DFT results

With r2SCAN+rVV10, we obtain for a film of Fm-3m Al(100) on I4/mmm NbGa3(001) a work of separation of 2.82 J/m², a shortest distance across of 2.58 Å and a contact potential of 0.00446 eV. Calculations on a film of Cmc2_1 Bi2GeO5(100) on Cmcm Ta3N5(110) with r2SCAN+rVV10 yield a work of separation of 1.78 J/m², a shortest distance across of 2.03 Å and an interface dipole of -1.80 eV. Calculations on the PbF2(111)/Cd(0001) interface with r2SCAN+rVV10 (remark: this method failed a lab check: a work of adhesion's change between two substrates) yield a work of separation of 0.420 J/m², a work of adhesion (at most twice the metal's surface energy) of 0.423 J/m² and a contact angle of 94.6 degrees. With r2SCAN+rVV10, we obtain for a film of Pnma BaI2(101) on Fm-3m CsF(110) a work of separation of 0.522 J/m², a shortest distance across of 2.39 Å and an interface dipole of 1.82 eV.